Computed values

adsorbate-free Cu (110) facet, surface Cu atom (bonded to 7 Cu, and to O of the adsorbate; level with the adsorbate-free surface's top heavy atom; one of 3 alike) beside the adsorbed product of the step MoO2Cl2 → MoO2Cl* + Cl*, coverage 0.93 per nm²
functional: r²SCAN+rVV10
remark: not fully relaxed in its magnetic state; the product may have lower forms
shortest Cu–Cu bond length: 2.43 Å
maximum bond distance r_max(Cu–Cu): 2.60 Å
d(Cu–O_ads): 2.02 Å